First-principles data

We ran DFT-r2SCAN on Zn₂Pd₄ZrMg [No. 123] and found that its unscreened plasma energy of free electrons is 5.31 eV, its least unscreened plasma energy over polarisations is 3.93 eV, its lowest plasmon is 12.07 eV, its plasmonic quality −ε1/ε2 at 633 nm is 0.12, its sunlight absorbed by an opaque piece is 41 % and its daylight through a 10 nm film is 35 %. We ran DFT-r2SCAN on YbNi2P2 [I4/mmm] and found that its unscreened plasma energy of free electrons is 4.29 eV, its least unscreened plasma energy over polarisations is 3.95 eV, its lowest plasmon is 17.75 eV, its sunlight absorbed by an opaque piece is 48 %, its daylight through a 10 nm film is 37 % and its width of hyperbolic range is 0.00 eV. We ran DFT-r2SCAN on Zn₃Cu₃Ni₂ [No. 47] and found that its unscreened plasma energy of free electrons is 6.17 eV, its least unscreened plasma energy over polarisations is 5.05 eV, its lowest plasmon is 11.10 eV, its plasmonic quality −ε1/ε2 at 633 nm is 0.26, its sunlight absorbed by an opaque piece is 32 % and its daylight through a 10 nm film is 23 %. We ran DFT-r2SCAN on Ru₅NiV₄ [No. 123] and found that its unscreened plasma energy of free electrons is 3.40 eV, its least unscreened plasma energy over polarisations is 2.46 eV, its lowest plasmon is 10.83 eV, its sunlight absorbed by an opaque piece is 35 %, its daylight through a 10 nm film is 9 % and its width of hyperbolic range is 0.00 eV. When Ga₂Zn₄Y₃ [No. 12] is calculated with DFT-r2SCAN, the unscreened plasma energy of free electrons is 4.44 eV, the least unscreened plasma energy over polarisations is 4.13 eV, the lowest plasmon is 13.84 eV, the plasmonic quality −ε1/ε2 at 633 nm is 0.48, the sunlight absorbed by an opaque piece is 43 % and the daylight through a 10 nm film is 43 %. When AlZn₃Ag₄ [No. 139] is calculated with DFT-r2SCAN, the unscreened plasma energy of free electrons is 8.63 eV, the lowest plasmon is 10.24 eV, the plasmonic quality −ε1/ε2 at 633 nm is 0.94, the sunlight absorbed by an opaque piece is 21 %, the daylight through a 10 nm film is 25 % and the width of hyperbolic range is 0.00 eV. When Sn₅Al₂Ba₂ [No. 123] is calculated with DFT-r2SCAN, the unscreened plasma energy of free electrons is 5.10 eV, the least unscreened plasma energy over polarisations is 3.63 eV, the lowest plasmon is 11.93 eV, the plasmonic quality −ε1/ε2 at 633 nm is 0.71, the sunlight absorbed by an opaque piece is 29 % and the daylight through a 10 nm film is 21 %. When Al₅Cu₆La [No. 70] is calculated with DFT-r2SCAN, the unscreened plasma energy of free electrons is 3.58 eV, the least unscreened plasma energy over polarisations is 3.23 eV, the lowest plasmon is 14.82 eV, the plasmonic quality −ε1/ε2 at 633 nm is 0.11, the sunlight absorbed by an opaque piece is 38 % and the daylight through a 10 nm film is 16 %.